First-principles data

| formula | space group | functional | result |
|---|---|---|---|
| hemusite (Cu6SnMoS8) | - | MACE-MPA-0 (machine-learned potential) | longitudinal sound speed in the polycrystalline material 4.310 km/s; S-wave velocity of the polycrystalline material 2.143 km/s; ΘD (elastic) 263.4 K |
| Ir2GaB2 | No. 139 | PET-OMAD-S (machine-learned potential) | C11 215.1 GPa; C12 300.1 GPa; C13 212.1 GPa; C33 339.8 GPa; C44 117.8 GPa |